Calculated properties

## Ag2Se3 (space group Immm, no. 71)
GGA-PBEsol results
formation enthalpy: 0.10 eV per atom

## Cs2IrF5 (space group P4/mmm, no. 123)
LDA results
remark: doubtful: it includes the strain energy of another functional's geometry
formation enthalpy: -2.41 eV per atom

## Cr3W6Re2 (space group C2/m)
r²SCAN results
formation enthalpy: 0.16 eV per atom

## Ta4VB6 (space group Cmmm, no. 65)
GGA-PBEsol results
formation enthalpy: -0.81 eV per atom

## Ba3SrV2O8 (space group Amm2, no. 38)
r²SCAN results
formation enthalpy: -3.00 eV per atom

## Ag2MnGaSe4 (space group Aem2, no. 39)
TM results
remark: doubtful: it includes the strain energy of another functional's geometry
formation enthalpy: -0.23 eV per atom

## Pd4PtSe (space group C2/m, no. 12)
vdW-DF-cx results
remark: doubtful: it includes the strain energy of another functional's geometry
formation enthalpy: -0.06 eV per atom

## Y5S6 (space group C2/m, no. 12)
r²SCAN results
formation enthalpy: -2.39 eV per atom

## Hf2IrRhPd2Ga2 (space group P-4m2, no. 115)
r²SCAN results
formation enthalpy: -0.82 eV per atom

## Pb3SnSe2Te2 (space group P4/mmm, no. 123)
MS1 results
formation enthalpy: -0.38 eV per atom

## C23H12F3NO6Se4 (space group P-1, no. 2)
r²SCAN+D3(BJ) results
remark: doubtful: it includes the strain energy of another functional's geometry
formation enthalpy: -0.30 eV per atom

## Ti2TaMoSe8 (space group Cm, no. 8)
HSE results
remark: doubtful: it includes the strain energy of another functional's geometry
formation enthalpy: -0.95 eV per atom

## Ag2HgPbS2Te2 (space group C2, no. 5)
r²SCAN results
formation enthalpy: -0.15 eV per atom

## Ta2O5 (space group Cmmm, no. 65), input structure: Cmmm, No. 65
MACE-MPA-0 (machine-learned potential) results
formation enthalpy: -3.04 eV per atom
measured: Ta2O5 (phase not stated): formation enthalpy = -2090 kJ/mol (298 K)

## Hf2CrSi6 (space group C222, no. 21)
MACE-MPA-0 (machine-learned potential) results
formation enthalpy: -0.33 eV per atom

## AlTaNi2 (space group P4/mmm, no. 123)
optB86b-vdW results
remark: doubtful: it includes the strain energy of another functional's geometry
formation enthalpy: -0.44 eV per atom

## Cs2SnCl6 (space group I4/mmm, no. 139), relaxed from P4/mnc
vdW-DF-cx results
remark: doubtful: it includes the strain energy of another functional's geometry
formation enthalpy: -1.73 eV per atom

## Cd2Ta3O8 (space group C2/m)
HSE results
remark: doubtful: it includes the strain energy of another functional's geometry
formation enthalpy: -2.16 eV per atom

## Ba2RuAu (space group R3m, no. 160)
r²SCAN results
formation enthalpy: -0.11 eV per atom

## NaTlMnH6 (space group F-43m, no. 216)
GGA-PBEsol results
remark: not the ground state
formation enthalpy: 0.12 eV per atom

## ZrNbGaC (space group P-6m2, no. 187), P-6m2 ordered phase, 0% dissimilar pairs
r²SCAN results
formation enthalpy: -0.73 eV per atom

## Ag8Cu (space group C2/m)
GGA-PBEsol results
formation enthalpy: 0.03 eV per atom

## CaWSe4 (space group P2/c, no. 13)
LDA results
remark: doubtful: it includes the strain energy of another functional's geometry
formation enthalpy: -0.69 eV per atom

## TiTaCoSi2 (space group I-4m2)
GGA-PBEsol results
formation enthalpy: -0.28 eV per atom